Calculated properties

* CsNaHgTe2 in C2/m, neutral Na vacancy, 30-atom cell, from the pure elements: r²SCAN+D4 (remark: doubtful: it includes the strain energy of another functional's geometry) formation energy 2.8 eV
* MgPt₂Ga in P6₃/mmc, neutral Cᵢ defect, 32-atom supercell, elemental reference states: PET-OMAD-S (machine-learned potential) formation energy 2.8 eV